tetragonal rutile stannic oxide, Hg_Sn center, total magnetic moment 1 μB for q = +1 and 2 μB for q = 0 | HSE06 + one-dimensional multiphonon theory (remark: other routes probably dominate; such values missed their lab check badly, and real capture can be far faster) | direct MPE hole capture cross section at 150 K (initial charge 0): 2.9e-18 cm² | direct MPE hole capture cross section at 450 K (initial charge 0): 1.5e-18 cm² | C_p (300 K, direct multiphonon capture, defect charge q = 0 before capture): 1.9e-11 cm³/s | activation energy of the hole capture cross section near 300 K for charge state 0: -0.02 eV
zinc-blende aluminum arsenide (F-43m), Al_As center, total magnetic moment 2 μB for q = 0 and 1 μB for q = -1 | HSE06 + one-dimensional multiphonon theory (remark: from an extrapolated curve; other routes probably dominate; such values missed their lab check badly, and real capture can be far faster) | direct MPE hole capture cross section at 150 K (initial charge -1): 8.9e-24 cm² | direct MPE hole capture cross section at 450 K (initial charge -1): 3.3e-19 cm² | C_p (300 K, direct multiphonon capture, defect charge q = -1 before capture): 7.2e-14 cm³/s | activation energy of the hole capture cross section near 300 K for charge state -1: 0.27 eV